crystal  symmetry  system  theory  remark  result
Li2PtAl (110)  #216  12.7 Å thick  DFT-r2SCAN  -  density of states within about 0.2 eV of the Fermi level 0.360 states/eV per atom
HfTiNi2  P21/m  (100) surface, 9.5 Å film  DFT-r2SCAN  -  mean distance to the nearest neighbour 2.521 Å; distance between the film's outermost nuclei 7.334 Å; shortest distance between two atoms 2.451 Å
W3Mo3Al2  R32  neutral Mo vacancy, 32-atom cell, from the pure elements  MACE-MPA-0 (machine-learned potential)  -  formation energy 2.97 eV
YScCSe  P63mc  (11-20) surface, 7.2 Å film  DFT-HSE06  doubtful: this k-mesh is coarse for a metal  ionization potential 4.25 eV